{"compound": "BiPuO4", "space_group": "R-3m", "method": "HSE", "computed smallest valence-to-conduction band separation at the same k-point [eV]": 2.03, "D_calc [g/cm3]": 10.85, "E_hull (compound itself excluded from the hull) [meV/atom]": 80}